Simulation summary

Formula & Space group & Case & Method & Remark & Surface formation energy [J m⁻²] \\
\hline
FeSnAs & Pmn2$_{1}$ & (100) facet, d$_{slab}$ = 4.5 Å & revPBE & doubtful & 0.92 \\
YAlN2 & P3m1 & (11-20) surface, 8.6 Å film & DFT-PBE & doubtful: it includes the strain energy of another functional's geometry & 0.70 \\
ScAlN2 & P3m1 & (11-20) surface, 5.0 Å film & DFT-PBE & - & 1.54 \\
Na$_{2}$CoRuO$_{4}$ & C2/m & (010) facet, d$_{slab}$ = 7.6 Å & DFT (r2SCAN) & doubtful: it includes the strain energy of another functional's geometry & 1.35 \\